Computed values

1. trigonal HfSnPtS$_{6}$ in P3m1: rVV10 formation energy from the elements -0.88 eV atom⁻¹
2. triclinic LaNiO$_{4}$ in P-1: PET-OMat-S (machine-learned potential) minimum optical phonon frequency ω$_{min}$ at the Γ point (imaginary modes negative) 93.33 cm⁻¹